Simulation summary

With PET-OMat-S (machine-learned potential), we obtain for TiBrCl in Imma a highest zone-centre vibration of the computed cell of 219.5 cm⁻¹ and an energy relative to the P4/nmm order of -1.096 meV/atom.